DFT results

| compound | symmetry | case | method | remark | result |
|---|---|---|---|---|---|
| La-Zn-Al compound La₃Zn₂Al | P4/mmm, #123 | - | PBEsol | - | calculated VBM–CBM gap 0.00 eV |
| HfPS | P4/nmm, #129 | - | MACE-MPA-0 (machine-learned potential) | without LO-TO splitting | highest-frequency Γ mode without LO–TO splitting 237 cm^-1 |
| YFe2Zn | R3m | - | r2SCAN | doubtful; without LO-TO splitting | highest-frequency Γ mode without LO–TO splitting 274 cm^-1 |
| HfNb₂O₇ (hafnium niobium oxide) | Pa3̄, #205 | same cell size and shape as HfV₂O₇ | PBEsol | without LO-TO splitting | highest-frequency Γ mode without LO–TO splitting 1002 cm^-1 |
| Sc2MoGa5 | I4mm | - | PBEsol | without LO-TO splitting | highest-frequency Γ mode without LO–TO splitting 302 cm^-1 |
| inverse Heusler Mn2NiGa | F-43m | - | HSEsol | doubtful: the cell is unstable against strain in DFT | B0 131 GPa |
| Be₃HgS₂Se₂ | Fmm2, #42 | - | PBEsol | - | average electron effective mass 0.26 m₀ |
| Cr-Mo-Rh-Pt compound CrMo₂Rh₆Pt₃ | C2/m, #12 | - | r2SCAN | - | density 13.99 g/cm3; mean nearest-neighbor separation 2.689 Å; a-axis lattice constant 9.390 Å; lattice constant b 5.483 Å; unit-cell edge length c 6.671 Å; lattice parameter β (conventional cell) 90.85 ° |
| Ga₄PAsSb₂ | Pmm2, #25 | under uniaxial strain of -1.5% in the [010] direction | LDA | - | mean atomic volume 24.0 Å^3/atom |
| Zr₂Si₂TeSe | P4mm, #99 | - | r2SCAN-L | - | mean atomic volume 21.0 Å^3/atom |
| NaCaLaF6 | P3 | -3% biaxial strain in the (0001) plane | vdW-DF3-opt1 | - | mean atomic volume 12.7 Å^3/atom |
| Ti₂Mo₂S₅Te₃ | P3m1, #156 | under uniaxial strain of +1.5% in the [11̄00] direction | LDA | - | electronic density of states near the Fermi level (within about 0.4 eV) 0.481 states/eV per atom |
| AsF3 | Cmcm | - | HSE06+D3 | - | calculated VBM–CBM gap 5.20 eV |
| Sr-Ca-Mg-Ga compound Sr₃CaMg₆Ga₂ | R3m, #160 | - | PBEsol | - | calculated VBM–CBM gap 0.00 eV |
| Zr-Co-Ag compound Zr₂Co₂Ag | C2/m, #12 | - | LDA | - | electronic density of states near the Fermi level (within about 0.4 eV) 0.891 states/eV per atom; spin polarization near EF -3.76 %; largest local spin magnetic moment μ_spin 0.429 μ_B |
| LiSeSbS | Pm, #6 | - | RPA@r2SCAN | doubtful: it includes the strain energy of another functional's geometry | E_f -0.75 eV atom⁻¹ |
| NiS2 | P-3m1 | on the lattice of NiSe2 | rVV10 | - | electronic density of states near the Fermi level (within about 0.2 eV) 0.564 states/eV per atom; Fermi-surface average of vF 3.026 10⁵ m/s |
| CdGa₂S₃Se | P1, #1 | - | r2SCANh | - | mean atomic volume 23.6 Å^3/atom |
| CsOsF₆ (caesium hexafluoroosmate(V)) | R3̄m, #166 | - | HSE06 | without LO-TO splitting | highest-frequency Γ mode without LO–TO splitting 693 cm^-1 |
| Rb3K3Hg3Te2Se | Imm2 | at 3 GPa | PBEsol | without LO-TO splitting | highest-frequency Γ mode without LO–TO splitting 144 cm^-1 |
| Pb6Se4S | C2 | - | r2SCAN | - | average distance from S to its 6 nearest neighbors 2.998 Å; average distance from Se to its 6 nearest neighbors 3.055 Å |
| LiAgGa₂S₄ (lithium silver gallium sulfide) | I4̄, #82 | - | PBEsol | - | C13 49.40 GPa; C33 73.25 GPa; C44 31.23 GPa; ν (Hill average) 0.328; longitudinal wave speed cL in a polycrystal 4.730 km s⁻¹; transverse elastic wave velocity in the polycrystal 2.392 km s⁻¹ |
| ε-tetramanganese nitride | - | under 6 GPa pressure | r2SCAN | without LO-TO splitting | highest-frequency Γ mode without LO–TO splitting 577 cm^-1 |
| HgZn₃TeSe₃ | Pm, #6 | - | PBEsol | - | elastic Debye temperature θD 218.4 K |